Calculated properties

Calculations on the band of the Hf-N stretch of N bonded to two C and Hf (3 modes per cell) at the reacting site after the step O-H* + Hf(NEtMe)4 → O-Hf(NEtMe)3* + HNEtMe on Si(100)-(2×1), with one OH and one H on each dimer, and every OH on the same side of the row (1.2 nm² cell) with r2SCAN+rVV10 (remark: the product may have lower forms) yield a harmonic wavenumber (intensity-weighted mean) of 558 cm-1 and a harmonic wavenumber with D in place of H of 489 cm-1. Calculations on the reaction Al(C2H5)3* → Al(C2H5)2* + C2H5* on Al-terminated Al3Ta(110) precovered with 2.9 N(CH3)2 per nm² (1.4 nm² cell) with optB88-vdW//rev-vdW-DF2 (remark: the same calculation in rev-vdW-DF2 missed its lab check on clean surfaces' barriers; the layer rearranges into a higher form than its reference, and a lower one may exist; it binds differently on the clean surface; the clean surface's value is doubtful) yield an energy of the transition state less that on the clean surface, both relative to the gas of 0.74 eV. Calculations on an added helium atom in amorphous Ti37Al27C36 (in one cell, at the highest saddle of the easiest endless path, with nearby atoms Al 2.14, Al 2.15, Al 2.20, C 2.24, C 2.35, Ti 2.51, Ti 2.53, Ti 2.95, Ti 3.17, Ti 3.20 Å away) with DFT-r2SCAN (remark: a learned potential made the glass) yield an imaginary vibrational frequency of He in the fixed host (lowest of three modes) of 140 cm⁻¹, a vibrational frequency of He in the fixed host (middle of three modes) of 552 cm⁻¹ and a vibrational frequency of He in the fixed host (highest of three modes) of 610 cm⁻¹. Calculations on N-for-O substitution at the (010)-plane 180° ferroelectric domain wall in o-phase (Pca2_1) HfO2 (with the tetragonal pattern kept and the polar layers in register, at +1% biaxial strain across the polar axis, charge -1, defect at (0.25, 0.75, 0.25) of the non-polar parent's cell, 3-fold O site, one defect per 53 Å² of wall, wall moving with oxygen staying in its cation tetrahedron) with LDA on r2SCAN+rVV10 geometries (remark: not checked against measurements; uncorrected for its images' field, which can attract the wall) yield a highest overall climb for the wall to pass the defect (easier direction) of 0.351 eV and a highest overall climb for the wall to pass the defect (harder direction) of 0.353 eV. With r2SCAN ΔSCF, we obtain for a Ga atom (neighbours O at 1.84, 1.89, 1.89, 1.93 and 2.23 Å; nearest metal Ga at 2.86 Å; 3.77 Å from the defect) at an O vacancy (charge +2; the missing O was bonded to 3 Ga; nearest metals Ga at 2.1 Å, Ga at 2.6 Å, Ga at 2.7 Å, Ga at 2.9 Å and Ga at 3.8 Å) in non-crystalline Ga-Zn oxide of metal composition Ga:Zn = 5:1 (remark: not checked against measurements; a learned potential made the glass; includes a lasting rearrangement of the glass; without the cell's charged background, about 0.2 eV higher per unit of positive charge) a core-level Ga 2p binding-energy shift (relative to its element's mean in the defect-free film) of 0.06 eV. With r2SCAN on r2SCAN+rVV10 geometries, we obtain for an O atom (in OH; bonded to H, and to 2 La of the surface; accepting an H bond from O) of reacted H2O2 (split into 2 × OH (on La)) on clean hexagonal La2O3(0001) (surface concentration Γ = 0.83 nm⁻²) (remark: other products may be lower; a little less sure, as it converged slowly) a Bader charge of O (with the core hole, counting its charge) of -0.84 e and an adsorbate's gain of Bader electrons with the core hole (which overstates the charge transfer) of 0.22. Calculations on 2D NbOI2 (monolayer, NbOI2 prototype) (+4% uniaxial strain along the metal-oxygen chain axis, other axis clamped, relaxed from a polar start) with DFT-PBEsol (remark: not checked against measurements) yield a lattice constant along the metal-oxygen chain axis of 4.014 Å, a lattice constant along the halogen-bridged axis of 7.466 Å, a thickness between its outer atomic planes of 4.53 Å, a metal dimerization (long minus short metal-metal distance across the halogen bridges) of 1.229 Å, an in-plane 2D polarization of 197 pC/m and an effective charge of a metal atom over its polar displacement of 8.7 e. Calculations on a C atom (bonded to 3 H and Al; C-Al 2.01 Å; one of 2 alike) of intact adsorbed AlMe3 on (10-10) face of beta-Si3N4 bearing 4.5 NH2 and 4.5 NH species per square nanometre (surface concentration Γ = 0.76 nm⁻²) with r2SCAN on r2SCAN+rVV10 geometries yield a Bader charge of C (ground state) of -0.63 e, a Bader charge of C (with the core hole, counting its charge) of -1.33 e and an adsorbate's gain of Bader electrons with the core hole (which overstates the charge transfer) of 0.08. With RPBE on r2SCAN geometries, we obtain for a Sn_i center in TaSi2 (tantalum disilicide) [P6_222, hexagonal] (remark: not checked against measurements; it pushes an atom of Si off its site) a solution energy (against bulk Sn) of 5.54 eV. With DFT-HSE06, we obtain for a substitutional vanadium impurity at the In site in InAs (indium arsenide) (uncharged, 2 unpaired e⁻) a distance from V to As (the 4 nearest As) of 2.52 Å and a stretching force constant between V and As (the 4 nearest As) of 5.6 eV/Å². Calculations on a Rh_Nb center in NbC (niobium carbide) [Fm-3m, cubic] with RPBE on r2SCAN geometries (remark: not checked against measurements; the ideal crystal is unstable in this method) yield a solution energy (against bulk Rh and bulk Nb) of 3.51 eV. Calculations on Al(C2H5)3Cl adsorbed on Al/Cu-terminated θ-CuAl2(101) with RPBE//rev-vdW-DF2 (remark: the same calculation in rev-vdW-DF2 missed its lab check) yield a formation energy (against Al(s), CH4(g), HCl(g) and H2(g)) of 3.96 eV.